Simulation summary

| formula | space group | functional | net spin moment [μB per atom] | lab value |
|---|---|---|---|---|
| Ni2EuAs2 | I4/mmm, #139 | r2SCAN | 0.0 | - |
| AuSiF6 | P-1, #2 | r2SCAN+rVV10 | 0.1 | - |
| MnTeO3 | Pnma, #62 | r2SCAN+U | 0.0 | - |
| cubic perovskite CoTlF3 | - | r2SCAN+U | 0.0 | - |
| VSiF6 | R-3 | r2SCAN+U | 0.4 | - |
| SnCrSbO6 | P42nm, #102 | r2SCAN+U | 0.0 | - |
| CuLi2P2O7 | C2/c, #15 | r2SCAN | 0.0 | - |
| MnTaP | Pnma, #62 | r2SCAN | 0.0 | - |
| Cr2Se3 | P-31c, #163 | r2SCAN | 1.2 | - |
| Ti5P3 | P63/mcm, #193 | r2SCAN | 0.1 | - |
| YbBaSi4N7 | P63mc, #186 | r2SCAN | 0.1 | - |
| CoSrAs2O7 | P21/c, #14 | r2SCAN+U | 0.0 | - |
| CoZnP2O7 | P21/c, #14 | r2SCAN+U | 0.0 | - |
| VSe5 | Cmcm | r2SCAN+rVV10 | 0.0 | - |
| UAgCsS3 | Cmcm, #63 | r2SCAN+rVV10 | 0.3 | - |
| V2Sc2O7 | P-1, #2 | r2SCAN+U | 0.2 | - |
| Mn3Cd2O8 | C2/m, #12 | r2SCAN+U | 0.7 | - |
| MnCs2Te2 | Ibam, #72 | r2SCAN+rVV10 | 0.0 | - |
| stranskiite (CuZn2As2O8) | - | r2SCAN | 0.0 | - |
| Cu2MnSn | Fm-3m | r2SCAN | 1.0 | saturation moment per atom 1.03 μB (L21, spontaneous magnetisation at 4.2 or 5 K) |
| Cr2BaAs2 | I4/mmm, #139 | r2SCAN | 0.0 | - |
| KLi6IrO6 | R-3m | r2SCAN | 0.0 | - |
| Cr4ZnAgS8 | F-43m, #216 | r2SCAN | 0.8 | - |
| Mn2VS4 | P-1 | r2SCAN | 0.0 | - |
| Mn3As2O8 | P21/c, #14 | r2SCAN+U | 0.4 | - |
| Fe2CuSr3O8 | Pmm2, #25 | r2SCAN+U | 0.0 | - |
| Ba2CeSbO6 | C2/m | r2SCAN+U | 0.1 | - |
| Mn3Ca2O8 | C2/m, #12 | r2SCAN+U | 0.7 | - |
| Mn2Si(P2O7)2 | C2/c | r2SCAN+U | 0.0 | - |
| Bi4GdO8 | Cm, #8 | r2SCAN | 0.0 | - |
| MnNa5O4 | Pmn21, #31 | r2SCAN+U | 0.0 | - |
| V3ZnO8 | Cm, #8 | r2SCAN+U | 0.1 | - |